Computed values

Crystal  Space group  Theory  Result
hexagonal Hf-Cu-Al compound Hf6CuAl2  P-62m  r2SCAN  states at the Fermi level per eV per atom of its element (Hf 5d) 0.86; states at the Fermi level per eV per atom of its element (Cu 3d) 0.11; states at the Fermi level per eV per atom of its element (Al 3p) 0.22
CsAtO3  R3m  r2SCAN  distance to the next valence band 0.46 eV
RbMoO2F3  Imma  r2SCAN  distance to the next valence band 0.14 eV
trigonal ordered ZnGa1.75Al0.25  P-3m1  r2SCAN  nearest neighbours (Zn–Ga) 2.65 Å; nearest neighbours (Ga–Al) 2.71 Å
hexagonal ordered GaTe0.25Se0.75  P63mc  r²SCAN+rVV10  bulk modulus 30 GPa
tetragonal Y-Sc-Pt compound YSc2Pt3  P4/mmm  r2SCAN  interband ε2 (3 eV) 3.9; interband ε2 (5 eV) 17
orthorhombic NbS (niobium sulfide)  Pnma  r2SCAN  mean interband ε2 from 800 to 2500 nm 29
trigonal CsPdCr2O8 (cesium palladium chromium oxide)  P-3  r2SCAN  quadrupole coupling size (Cr) 3.36 MHz; highest NQR line (Cr) 1.69 MHz
rhombohedral La-Pd-Ag compound La3Pd7Ag2  R-3m  r2SCAN  nearest neighbours (Pd–Pd) 2.73 Å; nearest neighbours (Pd–Ag) 2.78 Å; nearest neighbours (La–Pd) 3.10 Å; nearest neighbours (La–Ag) 3.18 Å
monoclinic Li2B2Se5  C2/c  r2SCAN  elastic constant (C11) 86.0 GPa; elastic constant (C12) 29.8 GPa; elastic constant (C13) 22.6 GPa; elastic constant (C22) 74.1 GPa; elastic constant (C23) 27.5 GPa; elastic constant (C33) 98.8 GPa
PtCr2O6  Pnnm  r²SCAN+U  shear modulus 85.4 GPa; Young's modulus 219 GPa; Poisson ratio 0.28; density 6.98 g/cm³; hydrostatic bulk modulus 154 GPa; universal anisotropy index 0.97
monoclinic Li4Ba3Si2N6  C2/m  r2SCAN  r2SCAN gap without the coupling 2.02 eV
monoclinic WSi2O6  C2/c  r²SCAN+U  electron density of states mass 9.0 m_e; effective density of conduction states at 300 K 6.8e+20 per cm³; distance to the next conduction band of its spin 0.10 eV; distance to the conduction bottom of the other spin 0.97 eV; hole mass 4.5 m_e; hole density of states mass 4.0 m_e
Cu3ZnNi4O12  Im-3  r²SCAN+U  states at the Fermi level per eV per atom of its element (Cu 3d) 0.054; states at the Fermi level per eV per atom of its element (Zn 3d) 0.005; states at the Fermi level per eV per atom of its element (Ni 3d) 0.21; states at the Fermi level per eV per atom of its element (O 2p) 0.21
orthorhombic Mg-In-Bi compound Mg4In3Bi  Pmma  r2SCAN  calculated band gap with spin-orbit coupling 0.00 eV
triclinic Co-Ni-Pt compound Co4Ni7Pt  P-1  r2SCAN  site moments (Pt) 0.34 μB
cubic ZnTa4Te4Se4  F-43m  r²SCAN+rVV10  distance to the next valence band 0.00 eV
orthorhombic La-Cu-Zn compound LaCu3Zn2  Cmmm  r2SCAN  volume 16 Å³/atom
tetragonal Ba-Rh-Ag compound Ba5Rh2Ag  I4/mcm  r2SCAN  absorption of a small sphere in water (400 to 700 nm) 21 μm²/μm³; absorption of a small sphere in water (700 to 1350 nm) 7.0 μm²/μm³
C12H8F2N2O2  P-1  r²SCAN+rVV10  mean Bader basin volume (C) 9.3 Å³; mean Bader basin volume (H) 5.2 Å³; mean Bader basin volume (O) 16.6 Å³; mean Bader basin volume (N) 13.6 Å³; mean Bader basin volume (F) 15.4 Å³
rhombohedral Sc2AlMoO6 (scandium aluminum molybdenum oxide)  R3  r²SCAN+U  magnetic moment 0.0 μB/atom
orthorhombic Ni6B2As  Immm  r2SCAN  volume 10 Å³/atom
rhombohedral Nb3MoSeS7  R3m  r²SCAN+rVV10  states at the Fermi level 0.45 per eV per atom
C11H9BrN4S  Pc  r²SCAN+rVV10  nearest neighbours (C–H) 1.08 Å; nearest neighbours (C–N) 1.29 Å; nearest neighbours (N–N) 1.36 Å; nearest neighbours (C–C) 1.38 Å; nearest neighbours (C–S) 1.72 Å; nearest neighbours (C–Br) 1.90 Å
tetragonal Ta3Ge2 (tantalum germanide)  P4/mbm  r2SCAN  interband ε2 (0.5 eV) 66; interband ε2 (0.75 eV) 43; interband ε2 (1 eV) 41; interband ε2 (1.25 eV) 33; interband ε2 (1.5 eV) 29; interband ε2 (2 eV) 24
orthorhombic Y-Pt-Al compound Y2Pt9Al16  Immm  r2SCAN  permittivity at 633 nm (ε1) -2.0; permittivity at 633 nm (ε2) 17
tetragonal BiAsO4  I41/amd  r2SCAN  mean Bader charge (Bi) 2.17 e; mean Bader charge (As) 2.82 e; mean Bader charge (O) -1.25 e
La2InBi  Cmcm  r²SCAN+rVV10  colour CIELAB (L*) 71; colour CIELAB (a*) 1; colour CIELAB (b*) 1; colour CIELAB (C*) 1
orthorhombic La5Fe2Te2 (lanthanum iron telluride)  Cmce  r²SCAN+rVV10  magnetic moment 0.0 μB/atom
triclinic Ni-Pt compound Ni2Pt  P-1  HSE06  calculated band gap 0.0 eV
orthorhombic BaIr2Ge2 (barium iridium germanide)  Fddd  r2SCAN  quadrupole coupling size (Ge) 66.8 MHz; highest NQR line (Ge) 10.9 MHz
rhombohedral V2GaN (vanadium gallium nitride)  R3m  r2SCAN  nearest neighbours (V–N) 2.00 Å; nearest neighbours (V–Ga) 2.68 Å